First-principles data

Compound, Symmetry, System, Theory, Remark, Result
Al2GeS, I-42d, "-1.5% biaxial strain in the (110) plane, other dimensions held", DFT-r2SCAN, without LO-TO splitting, highest optical phonon frequency at Γ 410 cm^-1
Al3 Ga3 In1 P4 Sb3, "Cm, no. 8", -, PET-OMat-S+D3(BJ) (machine-learned potential), -, mean atomic volume 24.2 A^3/atom
As1 In1 O3, "Pna2_1, no. 33", -, DFT-r2SCAN, -, E_f -1.48 eV atom⁻¹
yttrium gallium nitride YGa3N4, "Pmm2, no. 25", constrained to the InGa3N4 lattice, DFT-r2SCAN, -, lowest Γ-point phonon frequency excluding acoustic modes (imaginary reported as negative) 102.5 cm^-1; mean high-frequency relative permittivity 5.978; direction-averaged n(0) 2.445
Be2SiGeP3Sb, P1, -, DFT-HSE06, -, density 3.706 g cm⁻³; mean nearest-neighbor separation 2.231 Å; unit cell dimension a 5.308 Å; unit cell dimension b 5.315 Å; lattice constant c 6.476 Å; average bond length from Ge to its 4 closest atoms 2.400 Å
ordered Sn0.5Ge0.25Si0.25, "Fmm2, no. 42", -, DFT-PBEsol, -, lowest Γ-point phonon frequency excluding acoustic modes (imaginary reported as negative) 49.88 cm^-1
intermetallic Sc4Au3In, "R-3m, no. 166", "+2% biaxial strain parallel to (10-10), zero out-of-plane strain", DFT-PBEsol, -, lowest Γ-point phonon frequency excluding acoustic modes (imaginary reported as negative) 11.16 cm^-1
indium bismuth sulfide InBiS2, "P2/c, no. 13", -, PET-OMat-S (machine-learned potential), without LO-TO splitting, highest optical phonon frequency at Γ 322 cm^-1
ordered NaIn0.5Ga0.5S2, "I-4, no. 82", -, DFT-HSE06, -, computed smallest valence-to-conduction band gap at the same k-point 3.398 eV; directional harmonic mean hole mass ⟨1/mh*⟩⁻¹ 0.710 m_0
rubidium gold copper telluride Rb2AuCuTe2, "P-6m2, no. 187", -, MACE-MPA-0 (machine-learned potential), -, mean atomic volume 34.0 A^3/atom
intermetallic CaPdGa6, "P4/mmm, no. 123", constrained to the CaPdAl6 lattice, DFT-PBEsol, -, lowest Γ-point phonon frequency excluding acoustic modes (imaginary reported as negative) 59.37 cm^-1
lithium calcium arsenide LiCaAs, "P-6m2, no. 187", -, DFT (LDA), -, K0 49 GPa
Sn2SeS3, R-3m, +2.4% biaxial strain in the (0001) plane, DFT-PBEsol, without LO-TO splitting, highest optical phonon frequency at Γ 303 cm^-1
C3 Mo1 Si2, "P3m1, no. 156", -, PET-OMat-S (machine-learned potential), -, mean atomic volume 11.2 A^3/atom
BSeCl, Amm2, +1% uniaxial strain along [010], PET-OMAD-S+D3(BJ) (machine-learned potential), doubtful: it relaxed to a cell whose proportions differ from the given one's by over 8%; without LO-TO splitting, highest optical phonon frequency at Γ 990 cm^-1
Ga4N3As, Pmm2, -, HSEsol, -, computed band gap 0.00 eV
B4PAs2Sb, R3m, -, DFT-r2SCAN, without LO-TO splitting, highest optical phonon frequency at Γ 781 cm^-1
Ga2 S2 Te1, "I4_1md, no. 109", "(110) biaxial strain, ε = +0.75%", DFT-r2SCAN, -, ε(0) 8.4
cesium zinc bismuth bromide CsZnBiBr6, "P312, no. 149", -, DFT (LDA), -, lowest Γ-point phonon frequency excluding acoustic modes (imaginary reported as negative) 18.24 cm^-1; mean high-frequency relative permittivity 3.838; direction-averaged n(0) 1.959; birefringence (ne − no) -0.271
Ga3Al2AsSb4, R3m, -2.4% uniaxial strain along [0001], DFT-r2SCAN, -, lowest Γ-point phonon frequency excluding acoustic modes (imaginary reported as negative) 35.32 cm^-1
Ag3In2GaO6, C2/m, -, DFT-PBEsol, -, effective mass of electrons 0.30 m_0
Cu2CdSiSe4, Pmn21, +2% uniaxial strain along [010], DFT-r2SCAN, -, lowest Γ-point phonon frequency excluding acoustic modes (imaginary reported as negative) 41.54 cm^-1
In2Ge2Ga2Te3Se3, Amm2, -, DFT-HSE06, doubtful: the cell and its end members may not have kept one structure, energy relative to the composition-weighted average of InGeGaTe3 and InGeGaSe3 in their I4mm forms 13.08 meV atom⁻¹
lithium vanadium telluride LiVTe2, "P6_3/mmc, no. 194", "(0001) biaxial strain, ε = +1%", DFT-HSE06, -, (0001) out-of-plane strain -0.666 %